Within ωB97M-V//r2SCAN+rVV10, the reaction Y* + 3 F* + TMEDA(g) → Y vacancy + YF3(TMEDA)(g) (TMEDA = tetramethylethylenediamine) at a top Y atom (originally bonded to 3 O and 3 F) on F-covered bixbyite Y2O3(111) with 3.1 F atoms per nm² (1.94 nm² cell) (remark: not checked against measurements) is found to have a ΔE_rxn per atom removed (overall reaction) of 6.70 eV.

The etch reaction LaCl3(s) + 2 Hdmae(g) → LaCl(dmae)2(g) + 2 HCl(g) (dmae = 2-dimethylaminoethoxide) of LaCl3(s) (P63/m) was studied in rev-vdW-DF2//r2SCAN+rVV10 (remark: only r2SCAN+rVV10 has a lab check's verdict), where its ΔE_rxn per atom removed (overall reaction) equals 2.99 eV.

Within rev-vdW-DF2//r2SCAN+rVV10, the etch reaction PdCl2(s) + 2 PMe3(g) → PdCl2(PMe3)2(g) of PdCl2(s) (Pnnm) (remark: only r2SCAN+rVV10 has a lab check's verdict) is found to have a ΔE_rxn per atom removed (overall reaction) of -2.14 eV.

The etch reaction 1/2 Cu2O(s) + HCl(g) + PMe3(g) → CuCl(PMe3)(g) + 0.5 H2O(g) of bulk Cu2O (Pn-3m) was studied in HSE06-D3(BJ)//r2SCAN+rVV10 (remark: only r2SCAN+rVV10 has a lab check's verdict), where its ΔE_rxn per atom removed (overall reaction) equals -0.76 eV.

Within HSE06-D3(BJ)//r2SCAN+rVV10, the etch reaction MnCl2(s) + 2 CH3COOH(g) → Mn(CH3COO)2(g) + 2 HCl(g) of MnCl2(s) (R-3m) (remark: only r2SCAN+rVV10 has a lab check's verdict) is found to have a ΔE_rxn per atom removed (overall reaction) of 2.81 eV.

Within ωB97M-V//r2SCAN+rVV10, the reaction Ga* + 3 F* + 2 CF3COOH(g) → Ga vacancy + GaF(CF3COO)2(g) + 2 HF(g) at a top Ga atom (originally bonded to 3 F and 2 O) on fluorinated β-Ga2O3(010), with 11.6 F per nm² (1.37 nm² cell) (remark: r2SCAN+rVV10 missed its lab check on which materials etch; the surface is metastable, as it has a lower form) is found to have a ΔE_rxn per atom removed (overall reaction) of 4.53 eV.

The reaction Mg* + 2 Cl* + Htfac(g) → Mg vacancy + MgCl(tfac)(g) + HCl(g) (tfac = trifluoroacetylacetonate) at a top Mg atom (originally bonded to 5 Cl) on MgCl2(10-14) facet (1.56 nm² cell) was studied in ωB97M-V//r2SCAN+rVV10 (remark: r2SCAN+rVV10 missed its lab check on which materials etch), where its ΔE_rxn per atom removed (overall reaction) equals 2.70 eV.

Within rev-vdW-DF2//r2SCAN+rVV10, the reaction Al* + 3 F* + 3 CF3COOH(g) → Al vacancy + Al(CF3COO)3(g) + 3 HF(g) at a top Al atom (originally bonded to 6 F) on 6-fold site of α-AlF3(01-12) (1.92 nm² cell) (remark: r2SCAN+rVV10 missed its lab check on which materials etch) is found to have a ΔE_rxn per atom removed (overall reaction) of 4.93 eV.

The etch reaction CuCl(s) + 2 N2H4(g) → CuCl(N2H4)2(g) of CuCl(s) (F-43m) was studied in rev-vdW-DF2//r2SCAN+rVV10 (remark: only r2SCAN+rVV10 has a lab check's verdict), where its ΔE_rxn per atom removed (overall reaction) equals -0.17 eV.

The reaction Al* + 3 F* + 3 H2O(g) → Al vacancy + Al(OH)3(g) + 3 HF(g) at a top Al atom (originally bonded to 3 F and 3 O) on fluorinated α-Al2O3(0001) with 10.2×10¹⁴ F/cm² (in a rebuilt form of the surface, 1.37 nm² cell) was studied in r2SCAN+rVV10 (remark: this method missed its lab check on which materials etch; the surface has many rebuilt forms, and lower ones may exist), where its ΔE_rxn per atom removed (overall reaction) equals 6.25 eV.

The etch reaction CuI(s) + PMe3(g) → CuI(PMe3)(g) of CuI(s) (F-43m) was studied in HSE06-D3(BJ)//r2SCAN+rVV10 (remark: only r2SCAN+rVV10 has a lab check's verdict), where its ΔE_rxn per atom removed (overall reaction) equals 0.62 eV.

The reaction Zn* + 2 F* + 2 HCOOH(g) → Zn(HCOO)2(g) + 2 HF(g) at the added Zn atom (originally bonded to 5 F) on ZnF2 (110) with one ZnF2 unit added (1.65 nm² cell) was studied in r2SCAN+rVV10 (remark: this method missed its lab check on which materials etch), where its ΔE_rxn per atom removed (overall reaction) equals 2.04 eV.

Within ωB97M-V//r2SCAN+rVV10, the etch reaction NiF2(s) + HNMe2(g) → NiF(NMe2)(g) + HF(g) of NiF2(s) (P42/mnm) (remark: only r2SCAN+rVV10 has a lab check's verdict) is found to have a ΔE_rxn per atom removed (overall reaction) of 3.85 eV.

Within rev-vdW-DF2//r2SCAN+rVV10, the reaction Ca* + 2 F* + TMEDA(g) → Ca vacancy + CaF2(TMEDA)(g) (TMEDA = tetramethylethylenediamine) at a top Ca atom (originally bonded to 7 F) on CaF2(111) facet (1.52 nm² cell) (remark: not checked against measurements) is found to have a ΔE_rxn per atom removed (overall reaction) of 4.30 eV.

Within rev-vdW-DF2//r2SCAN+rVV10, the reaction Sn* + 4 F* + 4 Si(CH3)3(OCH3)(g) → Sn vacancy + Sn(OCH3)4(g) + 4 SiF(CH3)3(g) at a top Sn atom (originally bonded to 5 O and 1 F) on fluorinated (110) face of rutile-phase SnO2 carrying 9.3 fluorine atoms per square nanometer (1.29 nm² cell) (remark: r2SCAN+rVV10 missed its lab check on which materials etch; sensitive to the slab's thickness) is found to have a ΔE_rxn per atom removed (overall reaction) of 3.79 eV.

The etch reaction ScF3(s) + 2 Hacnac(g) → ScF(acnac)2(g) + 2 HF(g) (acnac = 4-iminopent-2-en-2-olate) of ScF3(s) (Pm-3m) was studied in rev-vdW-DF2//r2SCAN+rVV10 (remark: only r2SCAN+rVV10 has a lab check's verdict), where its ΔE_rxn per atom removed (overall reaction) equals 2.79 eV.

The etch reaction SnF4(s) + 4 HI(g) → SnI4(g) + 4 HF(g) of SnF4(s) (I4/mmm) was studied in HSE06-D3(BJ)//r2SCAN+rVV10 (remark: only r2SCAN+rVV10 has a lab check's verdict), where its ΔE_rxn per atom removed (overall reaction) equals -1.39 eV.

The reaction Y* + 3 F* + Hacac(g) → YF2(acac)(g) + HF(g) at the added Y atom (originally bonded to 6 F) on YF3 (010) with one YF3 unit added (1.66 nm² cell) was studied in ωB97M-V//r2SCAN+rVV10 (remark: r2SCAN+rVV10 missed its lab check on which materials etch), where its ΔE_rxn per atom removed (overall reaction) equals 2.53 eV.

The reaction Zr* + 4 F* + H(Me2amd)(g) → Zr vacancy + ZrF3(Me2amd)(g) + HF(g) (Me2amd = N,N'-dimethylacetamidinate) at a top Zr atom (originally bonded to 6 F; already out on the surface, 6.4 Å from its lattice site) on F-terminated m-ZrO2(-111) (18.0 F nm⁻²) (in a rebuilt form of the surface, 1.33 nm² cell) was studied in rev-vdW-DF2//r2SCAN+rVV10 (remark: r2SCAN+rVV10 missed its lab check on which materials etch; the surface has many rebuilt forms, and lower ones may exist; the surface is metastable, as it has a lower form), where its ΔE_rxn per atom removed (overall reaction) equals 2.35 eV.

The reaction Ni* + 2 Cl* + DME(g) → NiCl2(DME)(g) (DME = 1,2-dimethoxyethane) at the added Ni atom (originally bonded to 4 Cl) on NiCl2 (10-14) with one NiCl2 unit added (1.44 nm² cell) was studied in ωB97M-V//r2SCAN+rVV10 (remark: not checked against measurements), where its ΔE_rxn per atom removed (overall reaction) equals -0.05 eV.

Within RPBE//r2SCAN+rVV10, the reaction Hf* + 4 F* + Al(CH3)3(g) → Hf vacancy + HfF3(CH3)(g) + AlF(CH3)2(g) at a top Hf atom (originally bonded to 6 F) on HfF4(-111) facet (1.78 nm² cell) (remark: r2SCAN+rVV10 missed its lab check on which materials etch) is found to have a ΔE_rxn per atom removed (overall reaction) of 1.30 eV.

Within RPBE//r2SCAN+rVV10, the etch reaction FeF3(s) + Hacac(g) → FeF2(acac)(g) + HF(g) of bulk FeF3 (R-3c) (remark: only r2SCAN+rVV10 has a lab check's verdict) is found to have a ΔE_rxn per atom removed (overall reaction) of 0.55 eV.

The reaction Zr* + 4 F* + 4 NH3(g) → Zr(NH2)4(g) + 4 HF(g) at the added Zr atom (originally bonded to 6 F) on β-ZrF4(100) with one added ZrF4 unit (1.54 nm² cell) was studied in HSE06-D3(BJ)//r2SCAN+rVV10 (remark: r2SCAN+rVV10 missed its lab check on which materials etch), where its ΔE_rxn per atom removed (overall reaction) equals 6.61 eV.

The reaction Sr* + 2 F* + 2 PMe3(g) → Sr vacancy + SrF2(PMe3)2(g) at a top Sr atom (originally bonded to 7 F) on SrF2(111) facet (1.29 nm² cell) was studied in r2SCAN+rVV10 (remark: not checked against measurements), where its ΔE_rxn per atom removed (overall reaction) equals 5.27 eV.

The reaction Cd* + 2 F* + 2 SiCl4(g) → Cd vacancy + CdCl2(g) + 2 SiFCl3(g) at a top Cd atom (originally bonded to 7 F) on CdF2(111) (1.50 nm² cell) was studied in HSE06-D3(BJ)//r2SCAN+rVV10 (remark: r2SCAN+rVV10 missed its lab check on which materials etch), where its ΔE_rxn per atom removed (overall reaction) equals 1.51 eV.

Within ωB97M-V//r2SCAN+rVV10, the etch reaction InF3(s) + PEt3(g) → InF3(PEt3)(g) of bulk InF3 (R-3c) (remark: only r2SCAN+rVV10 has a lab check's verdict) is found to have a ΔE_rxn per atom removed (overall reaction) of 1.68 eV.

Within RPBE//r2SCAN+rVV10, the reaction Pb* + 2 F* + 2 NH3(g) → Pb vacancy + PbF2(NH3)2(g) at a top Pb atom (originally bonded to 7 F) on β-PbF2(111) (1.35 nm² cell) (remark: not checked against measurements; the vacancy's form may be peculiar to r2SCAN+rVV10) is found to have a ΔE_rxn per atom removed (overall reaction) of 1.92 eV.

Within rev-vdW-DF2//r2SCAN+rVV10, the reaction Zr* + 4 F* + 2 H2(g) → Zr vacancy + ZrH2F2(g) + 2 HF(g) at a top Zr atom (originally bonded to 6 F) on β-ZrF4(-111) (1.80 nm² cell) (remark: r2SCAN+rVV10 missed its lab check on which materials etch) is found to have a ΔE_rxn per atom removed (overall reaction) of 6.57 eV.

The etch reaction LaF3(s) + PEt3(g) → LaF3(PEt3)(g) of LaF3(s) (P-3c1) was studied in HSE06-D3(BJ)//r2SCAN+rVV10 (remark: only r2SCAN+rVV10 has a lab check's verdict), where its ΔE_rxn per atom removed (overall reaction) equals 3.34 eV.

The reaction Mg* + 2 F* + 2 CH3CN(g) → Mg vacancy + MgF2(CH3CN)2(g) at a top Mg atom (originally bonded to 5 F) on MgF2(110) (1.58 nm² cell) was studied in HSE06-D3(BJ)//r2SCAN+rVV10 (remark: not checked against measurements), where its ΔE_rxn per atom removed (overall reaction) equals 4.19 eV.

The reaction Ga* + 3 F* + 2 HBr(g) → Ga vacancy + GaFBr2(g) + 2 HF(g) at a top Ga atom (originally bonded to 6 F) on sixfold-coordinated site on GaF3(01-12) (2.01 nm² cell) was studied in ωB97M-V//r2SCAN+rVV10 (remark: r2SCAN+rVV10 missed its lab check on which materials etch), where its ΔE_rxn per atom removed (overall reaction) equals 3.29 eV.

The reaction Hf* + 4 F* + 2 SiH4(g) → Hf vacancy + HfH2F2(g) + 2 SiH3F(g) at a top Hf atom (originally bonded to 6 F) on non-crystalline HfOF2 (1.39 nm² cell) was studied in r2SCAN+rVV10 (remark: this method missed its lab check on which materials etch; one site of one small amorphous model), where its ΔE_rxn per atom removed (overall reaction) equals 5.14 eV.